First-principles data

triclinic Al7Ag in P-1, triclinic was studied in r2SCAN, where its spectral width of the hyperbolic regime equals 0.00 eV and its average imaginary part of the interband relative permittivity (800–2500 nm) equals 82. Within r2SCAN, monoclinic AlCu11La in C2/m, monoclinic is found to have a spectral width of the hyperbolic regime of 0.00 eV and an average imaginary part of the interband relative permittivity (800–2500 nm) of 61. Within r2SCAN, rhombohedral Sn2Pd2Mg2Sr in R-3m, rhombohedral is found to have a spectral width of the hyperbolic regime of 0.00 eV and an average imaginary part of the interband relative permittivity (800–2500 nm) of 30. CoNi in C2/m was studied in r2SCAN, where its spectral width of the hyperbolic regime equals 0.00 eV and its average imaginary part of the interband relative permittivity (800–2500 nm) equals 39. rhombohedral Zn8ScY3 in R3m, rhombohedral was studied in r2SCAN, where its spectral width of the hyperbolic regime equals 0.00 eV and its average imaginary part of the interband relative permittivity (800–2500 nm) equals 52. Within r2SCAN, trigonal SnPdBiO6 in P-31c, trigonal is found to have a spectral width of the hyperbolic regime of 0.00 eV and an average imaginary part of the interband relative permittivity (800–2500 nm) of 3.5. tetragonal Au5Mg4Sb in P4/mmm, tetragonal was studied in r2SCAN, where its spectral width of the hyperbolic regime equals 0.00 eV and its average imaginary part of the interband relative permittivity (800–2500 nm) equals 70. Within r2SCAN, Mg5PdPt6 in Immm is found to have a spectral width of the hyperbolic regime of 0.00 eV and an average imaginary part of the interband relative permittivity (800–2500 nm) of 36.